Calculated properties

| Compound | Case | Functional | Remark | Bader charge of the reacting Hf atom at the transition state [e] | Bader charge of the reacting O atom at the transition state [e] | Bader charge of the reacting Mo atom at the transition state [e] | Bader charge of the reacting Cl atom at the transition state [e] |
|---|---|---|---|---|---|---|---|
| amorphous HfO$_{2}$ with 6.7×10¹⁴ OH/cm² | reaction MoCl5 → MoCl4* + Cl* at a full inhibitor layer of (dimethylamino)trimethylsilane (bound by SiMe3(NMe2) + H* → SiC3H9* + C2H7N; 2.5 per nm²), supercell area of 1.19 nm² | r2SCAN+rVV10 | one patch of a glass that a learned potential made | 2.70 | -1.18 | 2.15 | -0.71 |